| formula | space group | case | method | result | measured |
|---|---|---|---|---|---|
| La$_4$PAsSb$_2$ | P2/m | -0.5% uniaxial strain along [001] | r²SCAN | lattice parameter a 7.764 Å; lattice constant b 4.480 Å; cell length c 7.770 Å; density ρ 5.892 g cm⁻³; avg. NN distance r$_{NN}$ 3.128 Å; smallest first-neighbour distance of arsenic 3.109 Å | - |
| ordered Sn$_{0.75}$Ge$_{0.25}$O$_2$ | P-4m2 | -1% biaxial strain in the (110) plane | r²SCAN | lattice parameter a 3.935 Å; cell length c 9.847 Å; density ρ 6.065 g cm⁻³; avg. NN distance r$_{NN}$ 1.976 Å; smallest first-neighbour distance of tin 2.029 Å; longest Sn bond length in the first coordination shell 2.088 Å | - |
| L12 Pd3Sn | Pm-3m | -1.5% biaxial strain in the (111) plane | r²SCAN | lattice parameter a 3.979 Å; density ρ 11.55 g cm⁻³; avg. NN distance r$_{NN}$ 2.787 Å; smallest first-neighbour distance of tin 2.787 Å; longest Sn bond length in the first coordination shell 2.840 Å; strain perpendicular to the (111) plane 1.324 % | unstrained Pd3Sn (cubic (fcc), Pm-3m): a = 3.97 Å |
| Sr$_2$Ni$_2$Ru$_2$Si$_3$Ge | C2 | -0.75% biaxial strain in the (001) plane | r²SCAN | lattice parameter a 5.665 Å; lattice constant b 10.80 Å; cell length c 5.727 Å; density ρ 6.175 g cm⁻³; avg. NN distance r$_{NN}$ 2.504 Å; smallest first-neighbour distance of ruthenium 2.324 Å | - |
| ordered Al$_{0.5}$In$_{0.5}$F$_2$ | C2/c | - | r²SCAN | lattice parameter a 13.56 Å; lattice constant b 4.955 Å; cell length c 5.135 Å; density ρ 4.495 g cm⁻³; avg. NN distance r$_{NN}$ 1.914 Å; lattice angle β of the conventional cell 111.2 deg | - |
| CsCl-type RhAl | - | - | r²SCAN | lattice parameter a 2.978 Å; density ρ 8.169 g cm⁻³; avg. NN distance r$_{NN}$ 2.579 Å; mean bond length at the Rh site for 8-fold coordination 2.579 Å | a = 2.986 Å (CsCl type), density = 8.1 g/cm³ (X-ray) |
| InGa$_2$Al$_3$As$_6$ | P3m1 | - | HSE06 | lattice parameter a 4.056 Å; cell length c 20.05 Å; density ρ 4.559 g cm⁻³; avg. NN distance r$_{NN}$ 2.477 Å; smallest first-neighbour distance of gallium 2.472 Å; longest Ga bond length in the first coordination shell 2.481 Å | - |
| ordered Mg$_{0.4}$Zn$_{0.6}$O | I4/mmm | - | r²SCAN | lattice parameter a 3.003 Å; cell length c 21.20 Å; density ρ 5.639 g cm⁻³; avg. NN distance r$_{NN}$ 2.115 Å | - |
| Al$_2$NP | R3m | at 10 GPa | r²SCAN | lattice parameter a 3.367 Å; cell length c 17.05 Å; density ρ 2.945 g cm⁻³; avg. NN distance r$_{NN}$ 1.985 Å; smallest first-neighbour distance of nitrogen 1.866 Å; longest N bond length in the first coordination shell 2.007 Å | - |
| chalcopyrite AgInTe$_2$ | - | +0.75% uniaxial strain along [110] | HSE06 | lattice parameter a 6.558 Å; cell length c 12.76 Å; density ρ 5.784 g cm⁻³; avg. NN distance r$_{NN}$ 2.813 Å; smallest first-neighbour distance of silver 2.813 Å; longest Ag bond length in the first coordination shell 2.817 Å | unstrained AgInTe2 (chalcopyrite, I-42d): a = 6.43, c = 12.59 Å, density = 6.12 g/cm³ (X-ray) |
| BeHg$_3$TeS$_3$ | R3m | -2.4% uniaxial strain along [1-100] | HSE06 | lattice parameter a 8.020 Å; cell length c 10.37 Å; density ρ 7.078 g cm⁻³; avg. NN distance r$_{NN}$ 2.305 Å; smallest first-neighbour distance of mercury 2.479 Å; longest Hg bond length in the first coordination shell 2.740 Å | - |
| cubic BaZrO3 | Pm-3m | - | r²SCAN | lattice parameter a 4.205 Å; density ρ 6.176 g cm⁻³; avg. NN distance r$_{NN}$ 2.277 Å | a = 4.193 Å (cubic perovskite), density = 6.26 g/cm³ (pycnometry) |
| AgRhSnS$_4$ | Imma | - | r²SCAN | lattice parameter a 7.309 Å; lattice constant b 7.469 Å; cell length c 10.41 Å; density ρ 5.350 g cm⁻³; avg. NN distance r$_{NN}$ 2.432 Å | - |
| Cs$_2$KOI | P4/mmm | - | HSE06 | lattice parameter a 5.963 Å; cell length c 5.326 Å; density ρ 3.927 g cm⁻³; avg. NN distance r$_{NN}$ 3.057 Å | - |
| DyTi2Co2 | I4/mmm | -0.75% uniaxial strain along [100] | PBEsol | lattice parameter a 4.075 Å; cell length c 9.773 Å; density ρ 7.696 g cm⁻³; avg. NN distance r$_{NN}$ 2.489 Å; smallest first-neighbour distance of cobalt 2.255 Å; longest Co bond length in the first coordination shell 2.425 Å | - |
| Na$_2$YBiTe$_4$ | P2/m | +1% biaxial strain in the (100) plane | r²SCAN | lattice parameter a 7.709 Å; lattice constant b 4.499 Å; cell length c 8.029 Å; density ρ 5.397 g cm⁻³; avg. NN distance r$_{NN}$ 3.156 Å; smallest first-neighbour distance of sodium 3.254 Å | - |